Computed values

When ordered Cd₀.₂Zn₀.₈Te [P3m1, #156] is calculated with r²SCAN, the lowest optical phonon at the zone centre (negative if imaginary) is 15.58 cm⁻¹.
When NbCuZn [Cmcm, #63] is calculated with PBEsol, the density is 8.642 g/cm³, the mean distance to the nearest neighbour is 2.509 Å, the lattice constant a is 3.849 Å, the lattice constant b is 8.649 Å, the lattice constant c is 5.121 Å and the mean distance from the Cu site to its 9 nearest neighbours is 2.563 Å.
We ran PBEsol on Zr₂Ni₂GeSi [P4mm, #99] (lattice fixed to that of Nb₂Ni₂GeSi) and found that its density of states within about 0.2 eV of the Fermi level is 0.573 states/eV per atom, its Drude plasma energy (mean over directions) is 3.033 eV, its Drude plasma energy (in the basal plane) is 2.993 eV, its Drude plasma energy (along c) is 3.110 eV, its resistivity times mean free path, ρλ (mean over directions) is 17.36 10⁻¹⁶ Ω m² and its resistivity times mean free path, ρλ (in the basal plane) is 17.31 10⁻¹⁶ Ω m².
When La₃PAs₂ [Immm, #71] is calculated with r²SCAN (remark: doubtful: the gap is so narrow that the bands may be crossed or inverted), the calculated band gap is 0.1 eV.
We ran HSE06 on BaPdPt₂O₆ [Cmmm, #65] (lattice fixed to that of SrPdPt₂O₆) (remark: doubtful) and found that its calculated smallest direct gap is 1.422 eV.
We ran SevenNet-l3i5+D3(BJ) (machine-learned potential) on Hf₂SnS₄Se₂ [P3m1, #156] and found that its volume is 23 Å³ per atom.
We ran MACE-MPA-0+D3(BJ) (machine-learned potential) on Si₂Sb₂TeSe₅ [P1, #1] and found that its volume is 27 Å³ per atom.
We ran RPA@r2SCAN on Ti₅Co [Cmmm, #65] and found that its formation energy is -0.1 eV per atom.
When Rb3VO4 [P-43m] is calculated with PBEsol, the volume is 22 Å³ per atom.
We ran LAK on BaY₂S₂Se₂ [Cccm, #66] (remark: doubtful: it includes the strain energy of another functional's geometry) and found that its formation energy is -2.1 eV per atom.
When Pb₂TiNbO₆ [P4/mmm, #123] (+2% biaxial strain parallel to (001), zero out-of-plane strain) is calculated with PBEsol (remark: without LO-TO splitting), the highest zone-center phonon frequency is 616 cm⁻¹.
When ScHfCo₄ [F4̄3m, #216] is calculated with r2SCAN+rVV10, the density of states within about 0.2 eV of the Fermi level is 1.044 states/eV per atom.